Computed values

α-aluminum(III) oxide in R3̄c, carbon–carbon defect pair (C_O–C_O), charge +1, spin 1/2, about C1 symmetry, nucleus: Al with 5 O at 1.86 to 1.98 Å and 1 C at 2.04 Å, 2.04 Å from the atom with the most spin by hybrid DFT (HSE06) (remark: the isotropic part lacks core polarization) -> isotropic ²⁷Al hyperfine coupling a 68.8 MHz, axial ²⁷Al hyperfine coupling b (A∥ = a + 2b) 5.57 MHz
reaction IrCl₃* + B* → IrCl₂* + BCl* on Ir(111) precovered with 21.3 B per nm², 1.03 nm² of surface per periodic cell by harmonic transition-state theory on rev-vdW-DF2 (remark: this method missed its lab check on clean surfaces' barriers; the surface itself rearranges; it may split as it lands; the saddle has no imaginary mode on a rigid slab; the layer rearranges into a higher form than its reference, and a lower one may exist; the search may have missed a lower arrangement of the layer; the barrier may be too low, as DFT didn't follow the whole path; may be too fast, as any rise to the separated fragments isn't counted) -> log10 of the forward rate constant in s⁻¹ (200 °C, per site at unit coverages) 9.3, log10 of the forward rate constant in s⁻¹ (300 °C, per site at unit coverages) 10.0, log10 of the forward rate constant in s⁻¹ (400 °C, per site at unit coverages) 10.4
trimethylsilylated α-cristobalite SiO₂(101) (2.4 OSiMe3/nm², 2.4 OH/nm²), S atom (in O2S; bonded to 2 O, and to C of the surface) of reacted SO2 (turned into CH3O2S (with CH3 from the slab, on Si)), adsorbed at a surface density of 0.61 × 10¹⁴ per cm² by HSE06 ΔSCF on r2SCAN+rVV10 geometries (remark: its lab check passed, but had no case like this; one of several forms of this termination; other products may be lower) -> core-level S 2p3/2 binding energy (from the vacuum level of the adsorbate-free surface, calibrated to one measured line) 171.59 eV
fragmentation of surface-bound SiF₃CH₃ into CH₃ and SiF₃ adsorbates on NiSi(010) (Ni and Si in the terminating layer, unit cell edges b < a < c) by RPBE//rev-vdW-DF2 (remark: only an estimate, as no saddle converged; the reactant is unbound in this method, so this means little) -> activation barrier from the adsorbed reactant 1.48 eV
CF₄ on unpassivated InP(110), not dissociated, surface concentration 0.68E14 cm-2 by RPBE-D3//r2SCAN+rVV10 (remark: the same calculation in r2SCAN+rVV10 missed its lab check) -> adsorption energy (negative if bound) -0.10 eV
Al_2 on F-terminated TiN(111), F filling every site of the next N layer, most favorable adsorption geometry found, cluster unreacted with the surface by RPBE (remark: the same calculation in r2SCAN+rVV10 missed its lab check; the intact adatom is only metastable; rests on an intact structure that is metastable against reacting with the surface; an idealized termination) -> binding energy per atom against isolated adatoms (positive if bound) -0.06 eV, energy to detach one atom as an isolated adatom -0.11 eV
extra rhodium atom in a borosilicate glass with four B to 15 Si atoms, net charge +1, mean of per-cell minimum-energy sites by DFT (r2SCAN) (remark: the glass is a bond-switching model) -> Bader charge of Rh 0.76 e, net spin moment 2 μB
transition state of the gas-phase oxygen transfer Cu(hfac) + N2O → CuO(hfac) + N2, singlet path; hfac: hexafluoroacetylacetonate by ωB97X-D3(BJ) (remark: spin-contaminated) -> N-O distance (breaking bond) 1.51 Å, N-O Mayer bond order (breaking bond) 0.64, Cu-O distance (forming bond) 1.79 Å, Cu-O Mayer bond order (forming bond) 0.94
non-crystalline In–Ga–Zn oxide with [In]:[Ga]:[Zn] = 2:1:1, no defects by HSE06 ΔSCF on r2SCAN geometries (remark: such values missed their lab check; a learned potential made the glass) -> change in the mean binding-energy difference O 1s less In 3d (relative to crystalline In2O3, highest of 8 quenched samples) 0.07 eV, scatter (1σ) of the change in the mean binding-energy difference O 1s less In 3d (over 8 quenched samples) 0.05 eV, change in the mean binding-energy difference O 1s less Zn 2p (relative to crystalline ZnO, mean over 8 quenched samples) -0.41 eV, change in the mean binding-energy difference O 1s less Zn 2p (relative to crystalline ZnO, lowest of 8 quenched samples) -0.49 eV, change in the mean binding-energy difference O 1s less Zn 2p (relative to crystalline ZnO, highest of 8 quenched samples) -0.21 eV, scatter (1σ) of the change in the mean binding-energy difference O 1s less Zn 2p (over 8 quenched samples) 0.09 eV
low-density a-InGaZnO₄ (ρ = 5.24 g/cm³), O atom (neighbours Ga at 1.96 Å (which has 5 O), In at 2.08 Å (5 O), In at 2.14 Å (4 O); 3.33 Å from the defect) at an O vacancy holding one H (charge 0; as H on metal; the missing O was bonded to 2 In and 1 Ga; nearest metals Ga at 2.0 Å, In at 2.3 Å, In at 2.9 Å, Ga at 3.0 Å and In at 3.5 Å) by HSE06 on r2SCAN geometries (remark: a learned potential made the glass; it may ionize in a larger cell; this form is never the stable one in HSE06) -> net s spin on the atom (in its PAW sphere) 0.006 electrons, net p spin on the atom (in its PAW sphere) 0.060 electrons
zero-bias junction of FE HfO₂(001) (Pca2_1) with Ti-terminated TiN(111) on both sides, 8 cation planes thick, rock-salt TiN strained to fit the film, abrupt single-domain model, polarization counted from cubic fluorite, with 1 O added for each outermost cation at its top interface by RPBE on r2SCAN+rVV10 geometries (remark: not checked against measurements; such voltages were far off in lab checks, mostly with the wrong sign) -> built-in voltage (top electron barrier minus bottom, at zero displacement field) 0.00 V
clean platinum (111) surface, reaction F* + H* → HF (ligand's removal by adsorbed hydrogen; following HF → F* + H*), cell cross-section 1.07 nm² parallel to the surface by rev-vdW-DF2//r2SCAN+rVV10 (remark: not checked against measurements; its electronic state is in doubt) -> activation barrier 0.25 eV, reverse barrier (from the adsorbed products) 0.78 eV
H_i close to the Si(001)–HfO₂ boundary, 0.1 Å into the amorphous HfO2 from interface 2, the lower (001) face of Si against HfO2, bonded to 2 Si at charge +1, bonded to 1 Si at charge -1 by TASK (remark: one site in one model; the same calculation in HSE06 missed its lab check) -> transition level above valence band of Si (+1/-1) 0.13 eV
MeOH adsorbed on GaAs(110), with one OH on each top Ga and one H on each top As, not dissociated, surface concentration 0.74E14 cm-2 by r2SCAN+rVV10 (remark: the surface is metastable, as it has a lower form) -> net Bader charge on the adsorbate 0.00 e, vacuum level shift on adsorption -0.07 eV
CHNH₂(a) → NH₂(a) + CH(a) at the Si-terminated Mo₅Si₃(110) surface by rev-vdW-DF2 (remark: this method missed its lab check) -> activation barrier from the adsorbed reactant 0.78 eV
HfZrO₄ (hafnium zirconate) in Pc, titanium–yttrium defect pair (Ti_Hf–Y_Zr), polar orthorhombic phase, Hf and Zr in alternate (001) planes, charge 0, spin 1/2, about C1 symmetry, nucleus: Ti with 7 O at 1.93 to 2.29 Å, part of the defect, 2.03 Å from the atom with the most spin by hybrid DFT (HSE06) (remark: transition-metal guests' couplings missed their lab check; a lower, rearranged state exists; much of the isotropic part may be the PAW potential's error; the orbital term is left out, and may be large) -> isotropic ⁴⁷Ti hyperfine coupling a 3.97 MHz